low quartz (SiO2), tin on the silicon site paired with boron on the silicon site, charge 0, spin 1/2, about C1 symmetry, nucleus: O with 1 B at 1.50 Å and 1 Sn at 1.97 Å, with the most spin by DD-PBE0 on HSE06 geometries -> isotropic ¹⁷O hyperfine coupling a -74.5 MHz, axial ¹⁷O hyperfine coupling b (A∥ = a + 2b) -92.6 MHz, net spin on the atom (in its Voronoi cell) 0.579 electrons
monoclinic HfO2 (space group P21/c), oxygen–hafnium divacancy, charge -1, spin 1/2, on the O site with 3 Hf at a mean 2.08 Å, about C1 symmetry, nucleus: O with 3 Hf at 2.04 to 2.11 Å, 2.55 Å from the atom with the most spin by HSE06 hybrid DFT (remark: this charge is never the stable one) -> isotropic ¹⁷O hyperfine coupling a -2.98 MHz, axial ¹⁷O hyperfine coupling b (A∥ = a + 2b) -3.26 MHz, net spin on the atom (in its Voronoi cell) 0.015 electrons, net s spin on the atom (in its PAW sphere) 0.001 electrons, net p spin on the atom (in its PAW sphere) 0.015 electrons